NaPdH [P4/mmm] was studied in DFT-r2SCAN, where its volume equals 12.4 Å³ per atom.
ballistically displaced In in AlAs subjected to +2% strain was studied in VASP (LDA), where its displacement threshold equals 10.1 eV, its energy of the Frenkel pair equals 5.25 eV, its barrier against return equals 0.317 eV and its pair's relaxation volume equals -1.86 Å³.
Within DFT-r2SCAN, NiLuAs [F-43m, No. 216] is found to have a density of 9.70 g/cm³ and a cohesive energy of 4.97 eV/atom.
SnInF3 [P-1, No. 2] was studied in optB86b-vdW, where its density equals 4.86 g/cm³ and its energy above competing phases equals 27 meV/atom.
Re4AuLi3O8F16 [Pmm2, No. 25] was studied in r²SCAN+rVV10, where its density equals 5.50 g/cm³, its energy above competing phases equals 68 meV/atom and its cohesive energy equals 4.61 eV/atom.
Within DFT-r2SCAN, the (11-20) surface of BeIrCa2 [P-3m1, No. 164] is found to have a work function of 3.11 eV.
HfN on 2.1 nm HfO2 and 0.5 nm SiO2, oxygen plane with 2 C and 1 N, contact plane with 1 Ti was studied in our DFT code (LDA), where its threshold voltage equals 0.129 V, its log10 of the gate leakage equals -3.29 A/cm², its channel charge equals 10.1 10¹²/cm², its effective work function equals 4.33 eV and its work of separation equals 9.15 J/m².
Within DFT-r2SCAN, LaBaF5 [R-3m, No. 166] is found to have a density of 5.43 g/cm³, an energy above competing phases of 49 meV/atom and a cohesive energy of 5.81 eV/atom.
Ni3Be [Pm-3m] (no spin) was studied in DFT-PBE, where its volume equals 10.1 Å³ per atom.
Within DFT-r2SCAN, PrHoAl4 [Immm] is found to have a volume of 21.9 Å³ per atom.
Within DFT-r2SCAN, ScGd2C2I [P-3m1, No. 164] (remark: the magnetic order is undecided) is found to have a net magnetic moment of 0.00 μB per atom.
Within DFT-PBE, the (111) surface of CeIr3 [Pm-3m] is found to have a work function of 3.82 eV.
B-doped diamond (C) with a dopant concentration of 10^20.05 cm⁻³, annealed at 600 °C after growth at 1700 °C and a hydrogen pressure of 10^−1 bar was studied in HSE (25% exact exchange, 33% in cubic BN) defect energies in mass action (remark: hydrogen from H2 or its compound with the anion, whichever gives it the lower chemical potential), where its log10 of the holes per cm³ equals 18.89 and its supersaturation equals 0.175 eV.
Cs2TeI6 [Fm-3m] was studied in r²SCAN+rVV10, where its formation energy equals -0.95 eV per atom.
Within r²SCAN+rVV10, Zn2CaAs2 [P-3m1, No. 164] is found to have a calculated band gap of 0.89 eV.
ZrTeSe [C2/m, No. 12] was studied in r²SCAN+rVV10, where its net magnetic moment equals 0.00 μB per atom.
Within r²SCAN+rVV10, the (001) surface of PdCsSb [P4/nmm, No. 129] is found to have a surface energy of 0.15 J/m².
ScTbBr2Cl4 [P42nm, No. 102] was studied in r²SCAN+rVV10, where its formation energy equals -2.38 eV per atom.
The (001) surface of CuZr2Sb3 [P-4m2, No. 115] was studied in r²SCAN+rVV10, where its surface energy equals 0.88 J/m².
SmCo2P2 [I4/mmm] was studied in DFT-r2SCAN (remark: 4f moments left out; the magnetic order is undecided), where its largest atomic moment equals 0.88 μB, its magnetisation equals 0.27 T, its size of the spin polarisation at Fermi level equals 1 % and its lead of parallel spins over the best other order equals 0.0 meV per magnetic atom.
Within DFT-r2SCAN, the (01-15) surface of ε-Hf3N2 is found to have a surface energy of 1.81 J/m².
Within DFT-r2SCAN, PbAu3Sc4Ba [P4/nmm, No. 129] is found to have a volume of 24.7 Å³ per atom.
In5Lu4Ba [P4/mmm, No. 123] was studied in DFT-PBE, where its density equals 8.49 g/cm³, its energy above competing phases equals 29 meV/atom, its cohesive energy equals 3.40 eV/atom and its states at Fermi level equals 0.64 per eV per atom.
Within HSE06, with the vacuum from r²SCAN+rVV10, the (001) surface of W2CuBiO8 [P-1, No. 2] is found to have an ionisation energy by HSE06 of 5.20 eV and an electron affinity by HSE06 at the most stable face of 2.92 eV.
Within DFT-r2SCAN, Pd3Ca2Ge [R-3m, No. 166] is found to have a density of 6.99 g/cm³, an energy above competing phases of -24 meV/atom, a cohesive energy of 4.20 eV/atom and a states at Fermi level of 0.27 per eV per atom.
Measurements on BaSiO3 (P212121) find a formation enthalpy of -1623.6 kJ/mol, or -3.3655 eV/atom (298 K). Within DFT-r2SCAN, high-temperature BaSiO3 is found to have a formation energy of -3.23 eV per atom.
Within r²SCAN+D4, HfS2 [P63mc, No. 186] is found to have a net magnetic moment of 0.00 μB per atom.
The (001) surface of CuY2O2I3 [P21/m, No. 11] was studied in r²SCAN+rVV10, where its surface energy equals 0.15 J/m².
Within DFT-PBEsol, ballistically displaced Tl in GaAs subjected to +2.5% strain is found to have an energy of the Frenkel pair of 4.62 eV and a pair's relaxation volume of 1.35 Å³.
As measured, Ge (cubic, Fd-3m) has an electron affinity of 4.13 eV. The (100) surface of diamond-cubic Ge was studied in band alignment in G0W0 (on r²SCAN's bands), where its electron affinity by G0W0 at the most stable face equals 4.29 eV.
Within r²SCAN+rVV10, Sn2CsBr5 [I4/mcm, No. 140] is found to have a net magnetic moment of 0.00 μB per atom.
AlCuSeS [Pmc21, No. 26] was studied in r²SCAN+rVV10, where its volume equals 19.7 Å³ per atom.